DFT results

Calculations on the (100) surface of Ti4NbGe3 (I4/mcm) (10.0 Å slab) with HISS (remark: doubtful: it includes the strain energy of another functional's geometry) yield an E_surf of 2.35 J m⁻².
Calculations on the (0001) surface of NbRu3 (P6_3/mmc) (8.7 Å slab) with HSEsol yield an electronic density of states near the Fermi level (within about 0.2 eV) of 0.728 states/eV per atom.
Calculations on the (001) surface of Ir2O2F3 (C2/c) (8.1 Å slab) with HSE06 (remark: doubtful: it includes the strain energy of another functional's geometry) yield an E_surf of 1.58 J m⁻².
Calculations on Pt6Ni5P (Immm) with r²SCAN+rVV10 yield an electronic density of states near the Fermi level (within about 0.4 eV) of 0.950 states/eV per atom, a spin polarisation near the Fermi level of -61.99 % and a largest atomic spin magnetic moment of 0.941 μB.
With rev-vdW-DF2, we obtain for molybdenum-site aluminum (site 4 of 4) in ordered MoSe0.75Te1.25 (Pm) (25% Al doping) (remark: doubtful: the moment doesn't fit the electron count, so bands are partly filled on this k-mesh) a total magnetic moment per cell of 0.640 μB and a largest atomic spin magnetic moment of 0.296 μB.
Calculations on Bi substituting for Pt in a sheet of HfSnPtS6 (1 in 4) with HSE12 yield a theoretical largest gap near EF of 1.299 eV and a largest atomic spin magnetic moment of 0.107 μB.
With PBEsol+DMFT, we obtain for V2Te3 (C2/m) a maximum PM-phase persistent d-shell moment of 0.511 μB, a maximum short-time (τ = 0) d-shell moment of 1.989 μB and a quasiparticle mass enhancement of 1.492.
Calculations on the (110) surface of Ca4O3F2 (C2/m) (12.6 Å slab) with vdW-DF3-opt1 yield a conduction band minimum below the vacuum level of 1.96 eV.
With r2SCAN, we obtain for copper-site magnesium (site 1 of 2) in ordered CuIn0.5Al0.5O2 (Pmma) (1-in-8 replacement) a ΔE_sub of -0.92 eV.
With r2SCAN, we obtain for Ga4AlN2As3 (Cm) an electronic density of states near the Fermi level (within about 0.4 eV) of 0.087 states/eV per atom.
With PBEsol+DMFT, we obtain for a (110) film of CoPt2Cu (about 8 Å thick, with Al for the outermost Co) a maximum PM-phase persistent d-shell moment of 1.559 μB, a maximum short-time (τ = 0) d-shell moment of 1.859 μB and a quasiparticle mass enhancement of 2.978.
With BEEF-vdW, we obtain for Be2Zn2TeS3 (Cm) a ΔEf of -0.78 eV atom⁻¹.
Calculations on the (100) surface of LaNiGe3 (I4mm) (8.7 Å slab) with PET-OMat-S (machine-learned potential) yield an E_surf of 0.77 J m⁻².
With WC, we obtain for Co3Si (P6_3/mmc) an electronic density of states near the Fermi level (within about 0.4 eV) of 1.334 states/eV per atom.
Calculations on Zr2Ge (I4/mcm) with PBEsol yield a lowest zone-centre optic mode frequency (negative when imaginary) of 128.7 cm⁻¹.
Calculations on the (100) surface of RbO4Br (Pnma) (14.1 Å slab) with r2SCAN yield an E_surf of 0.21 J m⁻².
Calculations on the (11-20) surface of CoOsF6 (R-3) (5.2 Å slab) with LDA+U yield a conduction band minimum below the vacuum level of 6.80 eV.
Calculations on the (10-10) surface of Mo2C (P-31m) (18.0 Å film) with r²SCAN+SOC yield a work function Φ of 4.39 eV. Measurements on Mo2C (phase not stated) find a work function of 4.74 eV.
With HSEsol, we obtain for the (100) surface of Sn3Ge2Si (I-4m2) (H-terminated 4.3 Å slab) an ionization potential of 5.29 eV.
Calculations on a neutral aluminum monovacancy (site 1 of 3) in Y2Pt3AuAl4 (P-4m2) (supercell size: 30 atoms, reference: pure elements) with PBEsol yield a formation energy of 2.56 eV.
Calculations on titanium-site lead in ilmenite NiTiO3 (R-3) (1-in-8 replacement) with PBEsol (remark: not the ground state) yield a total magnetic moment per cell of 16 μB and a largest atomic spin magnetic moment of 1.505 μB.
With optB88-vdW, we obtain for the (11-20) surface of FePt2Ni2 (R3m) (5.3 Å slab) (remark: doubtful: it includes the strain energy of another functional's geometry) an E_surf of 2.41 J m⁻².
Calculations on MnNi5AlGa (Fmm2) with PBEsol yield an electronic density of states near the Fermi level (within about 0.4 eV) of 0.761 states/eV per atom, a spin polarisation near the Fermi level of 9.35 %, a largest atomic spin magnetic moment of 3.267 μB and an energy of mixing ΔE_mix (reference states: MnNi5Ga2 and MnNi5Al2, both in space group I4/mmm) of -5.280 meV atom⁻¹.
Calculations on ordered Na0.5Li0.5HSe (Pnn2) with PBEsol yield an electron effective mass of 0.37 m_0.
Calculations on a neutral gallium monovacancy (site 2 of 2) in InGa6As7 (R3) (supercell size: 28 atoms, reference: pure elements) with PET-MAD-S 1.6 (machine-learned potential) yield a formation energy of 3.67 eV.
With r2SCAN, we obtain for the (101) surface of L10 VPt (6.6 Å slab) an electronic density of states near the Fermi level (within about 0.2 eV) of 1.047 states/eV per atom.
Calculations on the (110) surface of Ru3B (Cmcm) (5.3 Å slab) with HSE06 yield a work function Φ of 4.30 eV.
Calculations on the (010) surface of Cs2BaCd2O4 (C2/m) (4.0 Å film) with LDA yield a theoretical energy gap of 1.95 eV.
With LDA, we obtain for the (001) surface of KNaZnSe2 (C2/c) (10.8 Å slab) an ionization potential of 4.50 eV.
Calculations on GaAl5P3As3 (Pmm2) with r2SCAN yield a theoretical largest gap near EF of 1.687 eV and a theoretical ε(lowest unoccupied) − ε(highest occupied) of 1.687 eV.
With HSE06, we obtain for a neutral sulfur monovacancy (next to 2 Mo and 1 Nb) in a sheet of NbW2Mo2S10 (periodic cell with 30 atoms) a work function Φ of 5.86 eV.
Calculations on SrCaGeO4 (Cmcm) with MACE-MPA-0 (machine-learned potential) yield a Hill-averaged shear modulus GH of 75.26 GPa, a modulus of elasticity (Hill average) of 189.2 GPa, a max. Γ phonon freq. (computed cell) of 741.6 cm⁻¹, an energy of mixing ΔE_mix (reference states: Ca2GeO4 and Sr2GeO4, both in space group I4/mmm) of 14.86 meV atom⁻¹, a Voigt-Reuss-Hill Poisson ratio ν_VRH of 0.257 and a longitudinal sound velocity vl (polycrystalline) of 6.854 km/s.